Simulation summary

Compound & Symmetry & Case & Theory & Result \\
\hline
BiAg2O3 & Pc & +2.25% shear strain between [100] and [010] & r2SCAN meta-GGA & average nearest-neighbor distance 2.149 Å; min. O–1NN distance 2.092 Å; longest O–neighbour distance in the first coordination sphere 2.346 Å \\
Ga4TeSe2S & P3m1 & - & SevenNet-0+D3(BJ) (machine-learned potential) & C44 7.35 GPa \\
Ga4SnO8 & C2/m & +1.5% biaxial strain in the (100) plane & MACE-MPA-0 (machine-learned potential) & energy relative to the unstrained structure 4.583 meV/atom; mean in-plane normal stress in the tension-positive convention 4.030 GPa \\
W & Fm-3m & - & r2SCAN meta-GGA & D(E) averaged from about 0.2 eV below to about 0.2 eV above EF 1.227 states/eV per atom; average Fermi velocity 4.857 10⁵ m/s \\
NbYO4 & P2/c & +2% biaxial strain in the (010) plane, other dimensions held & RPBE & energy relative to the unstrained structure 11.26 meV/atom; mean in-plane normal stress in the tension-positive convention 6.703 GPa \\
Zr2CN & R-3m & - & PW91 & D(E) averaged from about 0.2 eV below to about 0.2 eV above EF 0.256 states/eV per atom; average Fermi velocity 8.099 10⁵ m/s \\
In2Te2S & R-3m & - & PBE+D3(BJ) & average volume per atom 27.3 Å3/atom \\
AlLiPBr & P6_3mc & - & PET-MAD-S 1.6 (machine-learned potential) & average volume per atom 24.7 Å3/atom \\
Na2H2SbI & Pm & - & PBE+D3 & calculated minimum direct band gap 0.999 eV \\
AlGa2N3 & Cm & -1.5% uniaxial strain along [100] & PET-MAD-S 1.6 (machine-learned potential) & average volume per atom 11.0 Å3/atom \\
Ni2Pt3Fe5 & P4/mmm & +0.75% uniaxial strain along [100] & DFT (PBEsol) & average volume per atom 12.6 Å3/atom \\
NbMoCN & Pm & on the lattice of TaNbCN & r2SCAN+rVV10 & D(E) averaged from about 0.2 eV below to about 0.2 eV above EF 0.452 states/eV per atom \\
L12 AgAu3 & Pm-3m & +1% biaxial strain in the (001) plane & BLYP & D(E) averaged from about 0.2 eV below to about 0.2 eV above EF 0.300 states/eV per atom; average Fermi velocity 10.18 10⁵ m/s; energy relative to the unstrained structure 1.005 meV/atom; mean in-plane normal stress in the tension-positive convention 0.634 GPa \\
Sr2Zr2Ir4Ga & C2/m & - & optB88-vdW & D(E) averaged from about 0.2 eV below to about 0.2 eV above EF 0.565 states/eV per atom \\
SnAg2Au & Pmm2 & +0.8% biaxial strain in the (010) plane & DFT (PBEsol) & longest Au–neighbour distance in the first coordination sphere 3.090 Å; lattice strain perpendicular to the (010) planes -0.858 % \\
NiCdCl4 & - & free-standing 2D crystal & HSE06 hybrid DFT & E_vac − E_VBM 8.38 eV \\